First-principles data

Within WC, tetragonal SrLiZn (P4/nmm, tetragonal) (using the SrMgZn cell parameters) is found to have a computed bandgap energy of 0.0 eV. Within HSE06, Mn2SnTe4 (Cmmm) (remark: not the ground state) is found to have a computed bandgap energy of 0.0 eV. Within GW (G0W0 from r2SCAN), orthorhombic Mg2TaN3 (Cmc21, orthorhombic) is found to have a computed bandgap energy of 4.6 eV. tetragonal MgHg2Zn2Se5 (I-4m2, tetragonal) was studied in HISS, where its computed bandgap energy equals 1.5 eV.